orthorhombic La₃SbO₇ in #63 / the study of doping limits (r²SCAN, against HSE06's band edges) / p-type doping limit above the VBM: 1.11 eV
orthorhombic Y₂(CN₂)NBr in #65 / the study of doping limits (r²SCAN+rVV10, against HSE06's band edges) / p-type doping limit above the VBM: 0.49 eV
cubic ZrAgIn in #216 / the study of doping limits (r²SCAN, against HSE06's band edges) / p-type doping limit above the VBM: 0.21 eV
orthorhombic Sr₂LaTa₃O₁₁ in #44 / the study of doping limits (r²SCAN, against HSE06's band edges) / p-type doping limit above the VBM: 2.25 eV